formula, case, method, remark, result
OH-terminated α-cristobalite SiO2(101) bearing 4.9 single Si–OH groups per square nanometer, "Se atom (in C5H14OSbSeSi; bonded to Si and Sb) of the adsorbed product of the step O-Sb(OEt)2* + Se(SiMe3)2 → O-Sb(OEt)(Se(SiMe3))* + SiMe3(OEt) (earlier: Sb(OEt)3 binds at O-H and loses OEt as EtOH), adsorbate coverage of 0.61 per nm²", r²SCAN ΔSCF on r²SCAN+rVV10 geometries, "not checked against measurements; the product may have lower forms; less sure, as electrons probably drifted into a level that the hole pulls down", core-level Se 3d5/2 binding-energy shift (relative to Se bonded to 2 Si in gaseous Se(SiMe3)2) -0.02 eV; final-state (screening) part of the Se 3d5/2 shift (relative to Se bonded to 2 Si in gaseous Se(SiMe3)2) -0.85 eV
bare (111)-oriented iridium surface, "Se atom (bonded to 2 H, and to Ir of the surface) of intact adsorbed H2Se, adsorbate coverage of 0.98 per nm²", r²SCAN ΔSCF on r²SCAN+rVV10 geometries, "not checked against measurements; at best metastable, as a reacted form is lower", "E_B(Se 3d5/2) + Φ(adsorbate-free surface) − E_B(Se 3d5/2 of Se bonded to 2 H in gas-phase H2Se) -0.72 eV; initial-state Se 3d5/2 binding energy shift (vs. Se bound to 2 H in gaseous H2Se, work function of the adsorbate-free surface added) 2.65 eV; final-state (FS) term of the Se 3d5/2 CLS (ref. Se bound to 2 H in H2Se gas, adsorbate-free surface WF added) -3.37 eV"